Formula  Symmetry  Functional  Remark  Result  observed
cubic LaSb  F-43m  HSE12  doubtful: it includes the strain energy of another functional's geometry  relative energy E_rel (reference: Pm-3m structure) 228.6 meV/atom  -
orthorhombic CdAg3  Cmcm  hybrid DFT (HSE06)  doubtful: it includes the strain energy of another functional's geometry  relative energy E_rel (reference: Pm-3m structure) 9.70 meV/atom  -
orthorhombic Ni3Fe  Pmmm  DFT (r2SCAN)  -  relative energy E_rel (reference: Pm-3m structure) 57.69 meV/atom; Poisson's ratio (Voigt–Reuss–Hill average) 0.302; speed of sound (longitudinal, polycrystalline) 6.138 km/s; transverse wave speed cT in a polycrystalline solid 3.271 km/s; Debye temperature from elastic constants 491.4 K  Ni3Fe (phase not stated): Debye temperature 400 K (calorimetric, approximate value, specific heat)